Calculated properties

Formula & Case & Functional & Remark & Intensity-weighted harmonic frequency ΣI_iω_i/ΣI_i [cm⁻¹] \\
\hline
α-quartz SiO2(10-10) with 7.6 vicinal silanols per nm² & band of the bend of OH bonded to Si (mixed with the motion of the slab's own bonds; 10 modes per cell), 1.3 nm² cell & rev-vdW-DF2 & such values missed their lab check in r2SCAN+rVV10 & 1032 \\
Si(001)-(2×1):Cl surface (termination intact outside the sites involved) & band of the bend of SiH bonded to three Si (2 modes per cell) at the reacting site after the step H2Se(g) → SeH* + H* (at the two atoms of one dimer (bare Si and bare Si)), 2.4 nm² cell & rev-vdW-DF2 & the product may have lower forms & 585 \\